formula	space group	case	functional	computed VBM–CBM gap [eV]
orthorhombic SnGe2	#74	(001) surface plane, hydrogen-terminated film, 9.0 Å thick	HSEsol	0.9
orthorhombic K2Pd3Se4	#69	(110) surface plane, 10.9 Å thick	HISS	0.0
NbCo2Te3	P21/m	sheet, 2 layers	HSEsol	0.0
Pu2O2S	P-3m1	-	DFT-HSE06	0.2
monoclinic Hf2VPtSe6Te2	#6	-	HSE06+D3(BJ)	0.0
tetragonal Ni6SnSe2	#107	(100) surface plane, 7.3 Å thick	r2SCAN+rVV10	0.0
rhombohedral IrPd2Sn4	#166	-	DFT-PBEsol	0.0
monoclinic Sc4SiGeS2	#10	-	DFT-HSE06	0.0
monoclinic Sr2Ag2Zn	#12	-	DFT-HSE06	0.0
tetragonal calcium hydride iodide	#129	2D sheet, 3L	r2SCAN+D3(BJ)	3.9
monoclinic Au3Ag4In2	#12	(001) surface plane, 8.2 Å thick	DFT-PBEsol	0.0
orthorhombic Mg2HfZr3In2	#69	-	DFT-HSE06	0.0